According to PBEsol on HSE06 geometries, a Te–vacancy defect pair (Te(P)–V(Ga)) in 3C-GaP (charge +1, spin 3/2, about C3v symmetry, nucleus: P with 4 Ga at 2.36 to 2.37 Å, 3.79 Å from the atom with the most spin, mean of 3 alike) (remark: the ground state is unsure; not a gapped ground state in this method; the isotropic part lacks core polarization; in a test radical the isotropic part was over 25% off the all-electron value) has an isotropic component of the phosphorus-31 hyperfine tensor of 13.2 MHz and a ³¹P dipolar HFC A_dip (A∥ = A_iso + 2A_dip) of 6.34 MHz.
According to r2SCAN with a full core hole, an O atom (neighbours Ga at 1.80 Å (which has 4 O), Ga at 1.89 Å (3 O), Zn at 1.94 Å (4 O); 3.0 Å from the defect) at an O vacancy (charge 0; the missing O was bonded to 1 In, 1 Ga and 1 Zn; nearest metals Zn at 1.5 Å, Ga at 1.7 Å, In at 2.5 Å, In at 3.1 Å and Ga at 3.4 Å) in amorphous In-Ga-Zn oxide (In:Ga:Zn = 3:2:1) (1 eV broadening, energy scale calibrated to ZnO's measured peak) (remark: such values missed their lab check; a learned potential made the glass) has an oxygen K-edge XAS onset (0.25 Mb cross-section threshold) of 532.25 eV, an intensity-weighted mean energy of the O K-edge absorption (528–548 eV) of 538.95 eV, an energy position of peak 1 of 2 in the O K-edge X-ray absorption near-edge structure of 536.3 eV and an energy of the 2nd of 2 maxima in the oxygen K-edge X-ray absorption spectrum of 538.0 eV.
According to PBEsol on HSE06 geometries, an Y–H defect pair (Y(Hf)–H(i)) in HfZrO4 in Pc (polar orthorhombic phase, Hf and Zr in alternate (001) planes, charge -1, spin 1/2, about C1 symmetry, nucleus: Y with 7 O at 2.16 to 2.38 Å and 1 H at 2.41 Å, part of the defect, 3.39 Å from the atom with the most spin) (remark: hardly checked against measurements for such a metal; this charge is never the stable one; the isotropic part lacks core polarization) has an isotropic part of the ⁸⁹Y hyperfine tensor of 0.80 MHz and an anisotropic ⁸⁹Y hyperfine parameter b (A∥ = a + 2b) of -0.60 MHz.
At the r2SCAN+rVV10 level, the reaction Zn-O + CH3OH → Zn-OCH3 + H-O of one molecule with one Zn-O bond in non-crystalline Zn2SiO4 (barrier top at a typical 2.01 Å bond, attacked Zn 4-fold coordinated by O, leaving O bound to 1 Si and 3 Zn at 95°, 123° and 135° to the bond) (remark: a learned potential made the glass; other bonds change too) shows an atoms-in-molecules (AIM) charge on the Zn undergoing attack of 1.32 e, a partial charge (Bader) on the leaving O of -1.48 e, a q_Bader(O of the molecule) of -1.21 e and an atoms-in-molecules (AIM) net charge of the transferred hydrogen of 0.63 e.
At the r2SCAN level, a free-standing (111) slab, 1.19 nm thick, of Au in Fm-3m (5 atomic layers thick, top surface covered by an ordered hydrogen overlayer at 6.8 atoms nm⁻²) (remark: not checked against measurements; the adsorbed layer is unstable against desorbing as molecules) shows an adsorption energy per H atom relative to ½ H2 (negative = bound, no ZPE) of 0.14 eV.
At the r2SCAN with HSE06 band edges level, interstitial Au (Au(i)) in zinc-blende BP (remark: a lower state may be missing) shows a no-phonon line energy for hole trapping by the defect in charge state 0 of 1.44 eV, a relaxation energy for hole capture in charge state 0 of 0.37 eV, an average phonon energy for hole capture in charge state 0 of 31 meV, a lower-bound Huang-Rhys factor for capture of a hole by the defect with charge 0 of 11.9, a classical NMP hole-capture barrier (initial charge state 0) of 0.77 eV and an emission linewidth at room temperature for hole capture by the 0 charge state of 0.34 eV.
At the r2SCAN on HSE06 geometries level, a Zr–O defect pair (Zr(In)–O(i)) in bixbyite In2O3 in Ia-3 (charge 0, spin 1/2, on the In site with 6 O at a mean 2.19 Å, about C1 symmetry, nucleus: In with 6 O at 2.09 to 2.22 Å, 3.8 Å from the atom with the most spin) (remark: this charge is never the stable one; the isotropic part lacks core polarization) shows a ¹¹⁵In isotropic hyperfine constant of -48.4 MHz and an axial hyperfine parameter b for indium-115 (with A∥ = a + 2b) of 2.86 MHz.
At the PBEsol ΔSCF on r2SCAN+rVV10 geometries level, a Cl atom (bonded to Si of the surface; one of 2 alike) of reacted SiCl4 (split into Cl2Si (on N) and 2 × Cl (on Si)) on beta-Si3N4 (10-10) (clean surface) (areal coverage of 0.76 per square nanometer) (remark: not checked against measurements; other products may be lower) shows a Cl 2p3/2 BE shift (reference: Cl attached to Si in SiCl4 vapor) of -1.44 eV.
At the binary-encounter-Bethe (BEB) theory on G0W0 levels//ωB97X-D3(BJ) level, gaseous Nb(NtBu)H (name: (tert-butylimido)hydridoniobium) (remark: not checked against measurements) shows a total cross section for ionization by electron impact at 50 eV of 20.9 Å², a total cross section for ionization by electron impact at 70 eV of 21.6 Å², a total cross section for ionization by electron impact at 100 eV of 20.6 Å², a total cross section for ionization by electron impact at 200 eV of 16.0 Å², a total cross section for ionization by electron impact at 500 eV of 9.24 Å² and a total cross section for ionization by electron impact at 1000 eV of 5.57 Å².
According to r2SCAN, Be on Ga's site next to Cd on Ga's site in wurtzite GaN in P63mc (in its lowest form at each charge) (remark: the pair may not be bound; not checked against measurements) has a defect relaxation volume in charge state -2 at EF = E_VBM of 2.0 Å^3, a ΔV_rel (q = -2, EF = EC) of -9.5 Å^3, a change in formation energy per unit tensile biaxial strain in the (001) plane for charge state -2 with the Fermi level at the valence band maximum of 16 meV/%, a lowest slope of formation energy vs. tensile strain among defect orientations, uniaxial stress along [100], charge -2, Fermi level at the valence band maximum of 0 meV/% and a strain coefficient of the formation energy (tension positive) for uniaxial loading along [100] with free lateral relaxation, most positive over orientations, charge -2, Fermi level at EV of 11 meV/%.
At the r2SCAN on HSE06 geometries level, a Mg–Ta defect pair (Mg(Zr)–Ta(Zr)) in monoclinic ZrO2 (charge -2, spin 1/2, about C1 symmetry, nucleus: O with 3 Zr at 2.13 to 2.27 Å and 1 Ta at 2.19 Å, 2.19 Å from the atom with the most spin) shows a ¹⁷O quadrupolar coupling constant CQ of -1.15 MHz and a spin-up minus spin-down electron count in the atom's Voronoi cell of 0.038 electrons.
At the r2SCAN+rVV10 level, monoclinic Hf0.5Zr0.5O2 of space group P21/c doped with Al (6.25% of cation sites) and Ti (3.12% of cation sites), compensated by vacancies on 1.56% of O sites (unstressed, disorder represented by a single Zr15Hf14Al2TiO63 quasirandom cell) shows an average effective coordination number of Al of 5.3, a mean bond distance of Al to its bonded neighbours of 1.923 angstrom, an average effective coordination number of Hf of 6.6, a mean bond distance of Hf to its bonded neighbours of 2.118 angstrom, an average effective coordination number of Zr of 6.5 and a mean bond distance of Zr to its bonded neighbours of 2.128 angstrom.
At the PBE0-D3(BJ)//ωB97X-D3(BJ) level, gaseous Cr(CO)4(CNMe) (name: tetracarbonyl(methyl isocyanide)chromium) (remark: not checked against measurements; the double hybrid and the other functionals disagree) shows an electron affinity (vertical) of 1.30 eV.
At the r2SCAN with half a core hole level, an O atom (neighbours Zn at 1.97 Å (which has 4 O), In at 2.12 Å (6 O), In at 2.21 Å (6 O), In at 2.29 Å (3 O); 3.16 Å from the defect) at an O vacancy (charge 0; the missing O was bonded to 3 In; nearest metals In at 1.6 Å, In at 1.9 Å, In at 2.1 Å, In at 3.6 Å and In at 3.6 Å) in non-crystalline In-Zn oxide of metal composition In:Zn = 5:1 (smeared by 1 eV, energy axis anchored to the peak position measured for ZnO) (remark: such values missed their lab check; a learned potential made the glass) shows an oxygen K-edge XAS onset (0.25 Mb cross-section threshold) of 531.61 eV, an intensity-weighted mean energy of the O K-edge absorption (528–548 eV) of 538.03 eV and an oxygen K-shell absorption peak energy Ep (only peak) of 535.3 eV.
According to DD-r2SCAN, a Cu–Sn defect pair (Cu(Zn)–Sn(Zn)) in wurtzite ZnO (lowest-energy configuration for each charge state) (remark: not checked against measurements) has an algebraically smallest eigenvalue of Pij, the elastic dipole tensor, in the +1 charge state with EF at the valence-band edge (positive if the crystal expands) of 5.0 eV, a second-largest principal value of the elastic dipole tensor Pij at q = +1 with the Fermi level at the valence band edge (positive sign for expansion) of 12.9 eV and a largest principal value of the elastic dipole tensor in charge state +1 with the Fermi level at the VBM (positive for lattice expansion) of 15.0 eV.
According to HSE06 on r2SCAN geometries, an O atom (bonded to 4 In; 3.06 Å from the defect) at an O vacancy holding one H (charge -1; as H on metal; the missing O was bonded to 4 In; nearest metals In at 1.6 Å, In at 2.0 Å, In at 2.3 Å, In at 2.7 Å and In at 3.8 Å) in amorphous In-Ga-Zn oxide (In:Ga:Zn = 4:1:1) (remark: such values missed their lab check; a learned potential made the glass; it may ionize in a larger cell; metals trap two of the electrons, and in HSE06 such forms are almost never as stable as charge +1) has a ¹⁷O quadrupole coupling constant (C_Q) of 2.06 MHz.